Formula  System  Method  Remark  Result
reaction Ru(C2H5)Cp(CO)2* + O* → Ru(CH3CH)Cp(CO)2* + OH* on Ru(10-11)  -  rev-vdW-DF2  the barrier may be far too high, as the path may not begin at the reactant's lowest pose  ZPE correction to Ea,fwd -0.07 eV
a regular Si-Si bond near the interface of SiO2 on relaxed Si0.25Ge0.75(001)  0.7 Å into the Si0.25Ge0.75 from interface 2, total charge 0, reaction: Si-Si + HF → Si-F + H-Si  DFT (r2SCAN)  one path at one site in one model; an end point may not be fully relaxed; only H's modes are counted; not checked against measurements  zero-point vibrational energy (ZPVE) correction to the forward barrier height, with H -0.166 eV; zero-point energy of the transition state minus that of the reactant state, with deuterium -0.117 eV; ZPE correction to the reverse activation energy (H) -0.088 eV; ΔZPE of the reverse barrier with deuterium -0.063 eV; change in reaction energy due to zero-point energy, for hydrogen -0.077 eV; zero-point vibrational energy (ZPVE) correction to the energy of reaction, deuterium case -0.055 eV
O(Al)2 dangling-bond defect near the a-Al2O3/ML-MoS2 interface  1.6 Å into the amorphous Al2O3 from interface 1, total charge 0, reaction: O-H + H′2 → O-H′ + HH′  r²SCAN+rVV10  one path at one site in one model; an end point may not be fully relaxed; more than one step, with one saddle converged; the path dips below its start; only H's modes are counted; not checked against measurements  zero-point vibrational energy (ZPVE) correction to the forward barrier height, with H -0.128 eV; zero-point energy of the transition state minus that of the reactant state, with deuterium -0.090 eV; ZPE correction to the reverse activation energy (H) -0.129 eV; ΔZPE of the reverse barrier with deuterium -0.091 eV; change in reaction energy due to zero-point energy, for hydrogen 0.001 eV; zero-point vibrational energy (ZPVE) correction to the energy of reaction, deuterium case 0.001 eV
Si dangling bond with back-bonds to two Si and one Ge near the interface between SiO2 and Si0.5Ge0.5(001) pseudomorphic to Si  0.8 Å into the Si0.5Ge0.5 from interface 2, total charge 0, reaction: Si• + NH3 → Si-NH2 + H  DFT (r2SCAN)  one path at one site in one model; the bonds that change differ from those named; the released atom ends up bonded, not free; only H's modes are counted; not checked against measurements  zero-point vibrational energy (ZPVE) correction to the forward barrier height, with H -0.214 eV; zero-point energy of the transition state minus that of the reactant state, with deuterium -0.151 eV; ZPE correction to the reverse activation energy (H) -0.089 eV; ΔZPE of the reverse barrier with deuterium -0.063 eV; change in reaction energy due to zero-point energy, for hydrogen -0.125 eV; zero-point vibrational energy (ZPVE) correction to the energy of reaction, deuterium case -0.088 eV
regular Si-N bond near the interface of Si3N4 on the polar faces of Al0.25Ga0.75N  1.1 Å into the amorphous Si3N4 from interface 2, the N face, (000-1), of Al0.25Ga0.75N against Si3N4, total charge 0, reaction: Si-N + H2 → Si-H + H-N  DFT (r2SCAN)  one path at one site in one model; the bonds that change differ from those named; only H's modes are counted; not checked against measurements  zero-point vibrational energy (ZPVE) correction to the forward barrier height, with H 0.054 eV; zero-point energy of the transition state minus that of the reactant state, with deuterium 0.038 eV; ZPE correction to the reverse activation energy (H) -0.100 eV; ΔZPE of the reverse barrier with deuterium -0.071 eV; change in reaction energy due to zero-point energy, for hydrogen 0.154 eV; zero-point vibrational energy (ZPVE) correction to the energy of reaction, deuterium case 0.109 eV
ordinary Ga–O bond near the interface between the Al2SiO5 film and the GaN(0001) surface  0.1 Å into the amorphous Al2SiO5 from interface 1, the Ga face, (0001), of GaN against Al2SiO5, total charge 0, reaction: Ga-O + H2 → Ga-H + H-O  DFT (r2SCAN)  one path at one site in one model; the products have a lower arrangement; only H's modes are counted, with one too many at the saddle; not checked against measurements  zero-point vibrational energy (ZPVE) correction to the forward barrier height, with H 0.019 eV; zero-point energy of the transition state minus that of the reactant state, with deuterium 0.013 eV; ZPE correction to the reverse activation energy (H) -0.050 eV; ΔZPE of the reverse barrier with deuterium -0.036 eV; change in reaction energy due to zero-point energy, for hydrogen 0.069 eV; zero-point vibrational energy (ZPVE) correction to the energy of reaction, deuterium case 0.049 eV
near-interfacial Ge DB with three back bonds to Si in a stack of SiO2 on strain-relaxed (001) Si0.75Ge0.25  0.5 Å into the Si0.75Ge0.25 from interface 2, total charge 0, reaction: Ge• + HCl → Ge-Cl + H  DFT (r2SCAN)  one path at one site in one model; the released atom ends up bonded, not free; only H's modes are counted, with one too many at the saddle; not checked against measurements  zero-point vibrational energy (ZPVE) correction to the forward barrier height, with H -0.029 eV; zero-point energy of the transition state minus that of the reactant state, with deuterium -0.020 eV; ZPE correction to the reverse activation energy (H) 0.021 eV; ΔZPE of the reverse barrier with deuterium 0.015 eV; change in reaction energy due to zero-point energy, for hydrogen -0.050 eV; zero-point vibrational energy (ZPVE) correction to the energy of reaction, deuterium case -0.035 eV
pristine Hf-O bond near the interface of amorphous HfO2 on one-layer MoS2  2.1 Å into the amorphous HfO2 from interface 1, total charge 0, reaction: Hf-O + HF → Hf-F + H-O  r²SCAN+rVV10  one path at one site in one model; the start was held apart, and is no minimum; a doubtful saddle; no saddle lies above both ends; only H's modes are counted; not checked against measurements  zero-point vibrational energy (ZPVE) correction to the forward barrier height, with H 0.000 eV; zero-point energy of the transition state minus that of the reactant state, with deuterium 0.000 eV; ZPE correction to the reverse activation energy (H) -0.073 eV; ΔZPE of the reverse barrier with deuterium -0.052 eV; change in reaction energy due to zero-point energy, for hydrogen 0.073 eV; zero-point vibrational energy (ZPVE) correction to the energy of reaction, deuterium case 0.052 eV
V_O near the interface of Al2O3 with cation-terminated In0.5Ga0.5As(001)  2.0 Å into the amorphous Al2O3 from interface 1, the upper cation-terminated (001) face of In0.5Ga0.5As against Al2O3, total charge 0, reaction: the O vacancy + H2 → 2 H on its cations  DFT (r2SCAN)  one path at one site in one model; only H's modes are counted; not checked against measurements  zero-point vibrational energy (ZPVE) correction to the forward barrier height, with H 0.026 eV; zero-point energy of the transition state minus that of the reactant state, with deuterium 0.018 eV; ZPE correction to the reverse activation energy (H) -0.044 eV; ΔZPE of the reverse barrier with deuterium -0.031 eV; change in reaction energy due to zero-point energy, for hydrogen 0.069 eV; zero-point vibrational energy (ZPVE) correction to the energy of reaction, deuterium case 0.049 eV
V_O near the Si4O5N2/Si(001) interface  1.3 Å into the Si from interface 2, total charge +1, reaction: Si-H-Si → Si-Si + H on a nearby anion  DFT (r2SCAN)  one path at one site in one model; the products have a lower arrangement; only H's modes are counted; not checked against measurements  zero-point vibrational energy (ZPVE) correction to the forward barrier height, with H -0.079 eV; zero-point energy of the transition state minus that of the reactant state, with deuterium -0.056 eV; ZPE correction to the reverse activation energy (H) -0.138 eV; ΔZPE of the reverse barrier with deuterium -0.097 eV; change in reaction energy due to zero-point energy, for hydrogen 0.059 eV; zero-point vibrational energy (ZPVE) correction to the energy of reaction, deuterium case 0.042 eV
formation of Co(CH2CHCH)(CO)3* and H* from Co(CH2CHCH2)(CO)3* on the Co/Si-terminated CoSi(100) slab at an initial coverage of 14.1 Si* per nm²  A = 1.56 nm²  rev-vdW-DF2  the surface itself rearranges  ZPE correction to Ea,fwd -0.17 eV
a Si dangling bond (backed by two Si and one O) near the interface of Al2O3 on Si(001)  0.6 Å into the Si from interface 2, the lower (001) face of Si against Al2O3, total charge 0, reaction: Si-H → H in one of that atom's back bonds  DFT (r2SCAN)  one path at one site in one model; only H's modes are counted, with one too many at the saddle; the same calculation in HSE06 missed its lab check  zero-point vibrational energy (ZPVE) correction to the forward barrier height, with H -0.042 eV; zero-point energy of the transition state minus that of the reactant state, with deuterium -0.030 eV; ZPE correction to the reverse activation energy (H) -0.012 eV; ΔZPE of the reverse barrier with deuterium -0.009 eV; change in reaction energy due to zero-point energy, for hydrogen -0.030 eV; zero-point vibrational energy (ZPVE) correction to the energy of reaction, deuterium case -0.021 eV